Si–O–Si dimer capped by H$_3$CO– on the left and –SH on the right by VASP (PBE, half hole) => O 1s shift 0.15 eV, Si 2p shift of the right atom 1.33 eV
BiGaO$_3$ [Pcca] by HSE06 hybrid DFT => calculated band gap 3.11 eV